Simulation summary

TPSS gives CsRbCdPb [Ama2, No. 40] a computed bandgap energy of 0.24 eV.
GGA-PBEsol predicts that Sr₄Ni₂Pt₆Si₃Ge₅ [Fmm2, No. 42] has a computed bandgap energy of 0.00 eV.
HISS predicts that Cd₄HgSSe₄ [Imm2, No. 44] has a computed bandgap energy of 1.56 eV.
evGW@r2SCAN predicts that Na₂O [P4₂/mnm, No. 136] has a computed bandgap energy of 3.16 eV.